Calculated properties

formula	case	theory	remark	piezoelectric constant e33 [C/m²]	piezoelectric constant e31 [C/m²]	piezoelectric constant e15 [C/m²]	piezoelectric constant e31,f of a clamped film [C/m²]
w-Al0.67Sc0.33N:La with La at 8.33% of cation sites	(0001) film, 0% biaxial strain, one Al28Sc16La4N48 SQS, single-domain	DFT-r2SCAN	not checked against measurements	2.32	-0.60	-0.41	-1.90